{"compound": "a-LaScO3 gate dielectric on 4H-SiC", "method": "dielectric-dependent PBE0", "remark": "a learned potential made the glass", "calculated insulator gap [eV]": 5.455}
{"compound": "a-Sn0.7La0.3O1.85 gate dielectric on InAs", "method": "dielectric-dependent PBE0", "remark": "a learned potential made the glass; this method failed its lab check", "calculated insulator gap [eV]": 3.846}
{"compound": "a-Ga0.6Al0.4O1.5 gate dielectric on 3C-SiC", "method": "dielectric-dependent PBE0", "remark": "a learned potential made the glass; this method failed its lab check", "calculated insulator gap [eV]": 5.384}
{"compound": "a-Sc0.9Ti0.1O1.55 gate dielectric on 4H-SiC", "method": "dielectric-dependent PBE0", "remark": "a learned potential made the glass", "calculated insulator gap [eV]": 5.872}
{"compound": "amorphous Si1O1.45N0.36 on SiGe", "method": "dielectric-dependent PBE0", "remark": "a learned potential made the glass; this method failed its lab check", "calculated insulator gap [eV]": 7.398}
{"compound": "a-NbTaO5 gate dielectric on Si", "method": "dielectric-dependent PBE0", "remark": "a learned potential made the glass; this method failed its lab check", "calculated insulator gap [eV]": 5.088}
{"compound": "amorphous Sc0.5Si0.5O1.5N0.17 on 4H-SiC", "method": "dielectric-dependent PBE0", "remark": "a learned potential made the glass", "calculated insulator gap [eV]": 6.582}
{"compound": "a-Si0.9Ta0.1O1.25N0.53 gate dielectric on 4H-SiC", "method": "dielectric-dependent PBE0", "remark": "a learned potential made the glass", "calculated insulator gap [eV]": 6.522}